Calculated properties

* SiO2(101) (α-cristobalite, 4.9 single silanols/nm²), reaction O-AlMeCl* + H → O-AlCl(CH2)* + H2 (hydrogen abstraction by a radical; following O-H* + AlMe2Cl → O-AlMeCl* + CH4; the grafted Al is bonded to one O and one OH of the surface), 1.63 nm² supercell: HSE06-D3(BJ)//r2SCAN+rVV10 (remark: not checked against measurements; no other adsorption site was searched) adsorption energy before reaction (negative if bound) -0.03 eV